Simulation summary

Task: estimate the r²SCANh result for a neutral Li interstitial in BaCuO6I (P312) (54-atom cell).
Answer: computed widest gap in the density of states around E_F 1.641 eV, computed energy of the lowest unoccupied state relative to the highest occupied state 0.000 eV, net spin magnetization integrated over the cell 11 Bohr magnetons and largest local magnetic moment (spin contribution) 1.054 Bohr magnetons

Q: What does HSE12s give for N substituting for O (site 4 of 6) in Ca2LaRuO6 (Pc) (1 in 24) (remark: not the ground state)?
A: The computed widest gap in the density of states around E_F is 2.234 eV, the computed energy of the lowest unoccupied state relative to the highest occupied state is 2.234 eV, the net spin magnetization integrated over the cell is 9 Bohr magnetons and the largest local magnetic moment (spin contribution) is 1.979 Bohr magnetons.

Q: What does PBEsol give for Cs2KMoF6 (Fm-3m)?
A: The computed widest gap in the density of states around E_F is 1.905 eV and the computed energy of the lowest unoccupied state relative to the highest occupied state is 1.905 eV.

Task: estimate the vdW-DF-cx result for a neutral Sb-on-Al antisite (next to 2 P and 2 Sb) in Al5PSb4 (Imm2) (70-atom cell).
Answer: computed widest gap in the density of states around E_F 0.801 eV and computed energy of the lowest unoccupied state relative to the highest occupied state 0.801 eV

Q: What does HSE06 give for substitutional Ag on the Si site (Ag(Si)) in tribarium silicate (I4/mcm, no. 140) (1 in 4)?
A: The computed widest gap in the density of states around E_F is 2.724 eV, the computed energy of the lowest unoccupied state relative to the highest occupied state is 0.000 eV, the net spin magnetization integrated over the cell is 1 Bohr magnetons and the largest local magnetic moment (spin contribution) is 0.338 Bohr magnetons.

Q: What does HSE06 give for a neutral P-on-Sb antisite (P(Sb)) (site 1 of 2) in ordered In0.6Ga0.4P0.4Sb0.6 (C2, no. 5) (30-atom cell)?
A: The computed widest gap in the density of states around E_F is 0.720 eV and the computed energy of the lowest unoccupied state relative to the highest occupied state is 0.720 eV.

Task: estimate the HISS result for As substituting for S in Mg4SSe3 (Pmn21) (1 in 8).
Answer: computed widest gap in the density of states around E_F 1.892 eV, computed energy of the lowest unoccupied state relative to the highest occupied state 1.793 eV, net spin magnetization integrated over the cell 1 Bohr magnetons and largest local magnetic moment (spin contribution) 0.445 Bohr magnetons

Q: What does HSE06 give for neutral interstitial W (W(i)) in calcium tungsten oxide (C2/c, no. 15) (24-atom cell) (remark: doubtful)?
A: The computed widest gap in the density of states around E_F is 2.179 eV.

Task: estimate the evGW0@r²SCAN result for AsSe2 (C2/m).
Answer: computed widest gap in the density of states around E_F 0.966 eV and computed energy of the lowest unoccupied state relative to the highest occupied state 0.966 eV

Task: estimate the LDA result for substitutional Ag on the Pb site (Ag(Pb)) (site 2 of 3) in CdPb3SnTe5 (Cm, no. 8) (1 in 9).
Answer: computed widest gap in the density of states around E_F 0.364 eV and computed energy of the lowest unoccupied state relative to the highest occupied state 0.000 eV

Q: What does r²SCAN0 give for FeMn2O6Ta (R3, no. 146)?
A: The computed widest gap in the density of states around E_F is 3.784 eV, the computed energy of the lowest unoccupied state relative to the highest occupied state is 3.784 eV and the largest local magnetic moment (spin contribution) is 4.389 Bohr magnetons.

Task: estimate the r²SCAN+D3(BJ)-ATM result for substitutional K on the Sr site (K(Sr)) (8-fold site) in tristrontium silicate (I4/mcm, no. 140) (1 in 12) (remark: doubtful: the moment doesn't fit the electron count, so bands are partly filled on this k-mesh).
Answer: computed widest gap in the density of states around E_F 4.820 eV and computed energy of the lowest unoccupied state relative to the highest occupied state 0.000 eV

Task: estimate the LDA result for substitutional Se on the O site (Se(O)) (site 3 of 3) in InNa3O8P2 (C2/m, no. 12) (1 in 24).
Answer: computed widest gap in the density of states around E_F 2.829 eV and computed energy of the lowest unoccupied state relative to the highest occupied state 2.829 eV

Q: What does HSE06 give for substitutional Cd on the In site (Cd(In)) in In2SSe2 (I4_1md, no. 109) (1 in 12) (remark: doubtful)?
A: The computed widest gap in the density of states around E_F is 2.046 eV.

Task: estimate the MS0 result for Al4AsSb3 (P3m1).
Answer: computed widest gap in the density of states around E_F 0.894 eV and computed energy of the lowest unoccupied state relative to the highest occupied state 0.894 eV

Task: estimate the PBEsol result for substitutional Ge on the Sb site (Ge(Sb)) in O5Sb2V (P-1, no. 2) (1 in 8).
Answer: computed widest gap in the density of states around E_F 1.104 eV and computed energy of the lowest unoccupied state relative to the highest occupied state 0.000 eV